Crystal & Case & Method & Remark & Segregation energy from a substitutional site in bulk MoSi2 (negative if bound) [eV] \\
\hline
Al on Mo sites at the (211) twin boundary in C11b MoSi$_{2}$ & substituting for Mo 1.6 Å from the boundary plane, one solute atom per 0.85 nm² & r2SCAN & not checked against measurements & -1.33 \\